We ran r2SCAN+rVV10 on monoclinic Y2NdRb3S6 (C2/m) (remark: 4f levels left out) and found that its calculated band gap is 2.60 eV.
When orthorhombic Cd3Cs2SiAs4 (C222) is calculated with r2SCAN+rVV10, the calculated band gap is 0.64 eV.
We ran DFT-r2SCAN on CaPdAl2 (Cmcm) and found that its calculated band gap is 0.00 eV.
When triclinic VO(HPO4)·4H2O (P-1) is calculated with DFT-HSE06, the calculated band gap is 4.05 eV.